formula  system  method  remark  result
low-density a-InGaZnO4 (ρ = 4.75 g/cm³)  O atom (bonded to 1 In and 3 Zn; 3.11 Å from the defect) at an O vacancy holding two H (charge +2; as one H on metal and a hydroxyl; the missing O was bonded to 1 Ga and 2 Zn; nearest metals Ga at 1.8 Å, Zn at 2.5 Å, Zn at 2.8 Å, In at 3.1 Å and Ga at 3.7 Å)  HSE06 on r2SCAN geometries  such values missed their lab check; a learned potential made the glass  ¹⁷O quadrupole coupling constant (C_Q) -2.50 MHz
amorphous In-Ga-Zn oxide (In:Ga:Zn = 5:1:6)  O atom (bonded to 1 In and 3 Zn; 3.58 Å from the defect) at interstitial H (charge -1; as a hydroxyl; nearest metals Zn at 2.3 Å, Zn at 2.3 Å, Zn at 2.5 Å, In at 2.6 Å and Ga at 2.7 Å)  r²SCAN  such values missed their lab check; a learned potential made the glass; it may ionize in a larger cell; metals trap two of the electrons, and in HSE06 such forms are almost never as stable as charge +1; includes a lasting rearrangement of the glass  ¹⁷O quadrupole coupling constant (C_Q) -2.41 MHz; asymmetry parameter η of the electric field gradient tensor 0.21
amorphous Ga2O3  O atom (bonded to 3 Ga; 3.86 Å from the defect) at an O vacancy holding one H (charge +1; as H on metal; the missing O was bonded to 3 Ga; nearest metals Ga at 1.8 Å, Ga at 2.0 Å, Ga at 2.3 Å, Ga at 3.1 Å and Ga at 3.2 Å)  LAK on r2SCAN geometries  such values missed their lab check; a learned potential made the glass  ¹⁷O quadrupole coupling constant (C_Q) 4.80 MHz
a-InGaZnO (In:Ga:Zn = 10:1:1)  O atom (bonded to 3 In and 1 Zn; to 2 In and 1 Zn without the defect; 2.46 Å from the defect) at interstitial H (charge -1; as H on metal; nearest metals In at 1.9 Å, In at 2.0 Å, Ga at 2.8 Å, Ga at 3.0 Å and In at 3.1 Å)  LAK on r2SCAN geometries  such values missed their lab check; a learned potential made the glass; usually not the lowest form at this charge  ¹⁷O quadrupole coupling constant (C_Q) -3.20 MHz